Computed values

We ran PBE0 on Al incorporated on the Hf sublattice (Al<sub>Hf</sub>) in monoclinic hafnium oxide (space group P2<sub>1</sub>/c) and found that its acceptor ionization energy (0/1-) is 1.22 eV.